First-principles data

Au, (111) thin film, approx. thickness 12 Å, Cu instead of the outermost Au by LDA -> work function Φ 4.9 eV
rhombohedral MgZrSb2(11-20) (space group R-3m), film thickness 8.1 Å by PBEsol -> work function Φ 4.4 eV
CoCu (space group P-6m2), (11-20) surface, 8.6 Å film by PBEsol -> work function Φ 4.6 eV
cubic ordered Mg0.5Cd0.5Ag(110) (space group Fm-3m), film thickness 7.0 Å by PBEsol -> work function Φ 4.3 eV
ordered W0.5Mo0.5Te2, freestanding sheet by rSCAN -> work function Φ 4.7 eV
orthorhombic WMoGeSi3(010) (space group Amm2), film thickness 9.1 Å by WC -> work function Φ 4.4 eV
Cs2GeI6 (space group Fm-3m), (111) surface, 19.6 Å film by r2SCAN -> work function Φ 5.7 eV
D019 Ti3Ga(0001), film thickness 6.9 Å by LDA -> work function Φ 4.2 eV
tetragonal NiRu(110) (space group P4/mmm), film thickness 9.0 Å by PBEsol -> work function Φ 5.0 eV
In, (001) thin film, approx. thickness 13 Å, Sn instead of the outermost In by rSCAN -> work function Φ 4.1 eV
tetragonal ordered Nb0.5Ta0.5C(110) (space group P4/mmm), film thickness 6.7 Å by PBE -> work function Φ 3.5 eV
orthorhombic ordered Ni2Ge0.5Si0.5(100) (space group Pmn21), film thickness 3.7 Å by LDA -> work function Φ 4.8 eV
InPb, (010) thin film, film thickness ~10 Å, {110}-oriented with respect to the parent cubic axes, Tl in place of the outermost In by LDA -> work function Φ 4.0 eV
BiAs (space group C2/m), (100) surface, 7.2 Å film by PBEsol -> work function Φ 4.4 eV
monoclinic Zn2Al5(100) (space group C2/m), film thickness 9.4 Å by PBEsol -> work function Φ 3.6 eV
NiCuAl (space group P3m1), (11-20) surface, 5.3 Å film by PBEsol -> work function Φ 4.3 eV
white tin (Sn), (101) facet, film thickness 11.3 Å by PBE -> work function Φ 4.0 eV [experimental value: Sn (I41/amd): work function 4.39 eV (approximate, photoelectric threshold)]
Pd (space group Fm-3m), (001) surface, 21.3 Å film by WC -> work function Φ 5.1 eV [experimental value: Pd (fcc, Fm-3m): work function 5.12 eV]
O2-LiCoO2 (space group P63mc), (11-20) surface, 7.0 Å film by PBEsol -> work function Φ 4.4 eV [experimental value: LiCoO2 (R-3m): work function 4.36 eV (p-type)]
orthorhombic Mo2NiB2(010), film thickness 6.7 Å by LDA -> work function Φ 5.4 eV
tetragonal ordered Hf0.25Ti0.75(110) (space group P4/mmm), film thickness 4.2 Å by PBE -> work function Φ 4.0 eV
monoclinic OsRuAl4(110) (space group C2/m), film thickness 8.8 Å by PBEsol -> work function Φ 4.4 eV
Nb2W2MoS10, arsenic substituting for sulfur (site 4 of 5) in a sheet, on 1 of 20 sublattice sites by PBEsol -> work function Φ 5.9 eV
monoclinic GaAl2(100) (space group C2/m), film thickness 7.0 Å by r²SCAN+D3(BJ) -> work function Φ 4.0 eV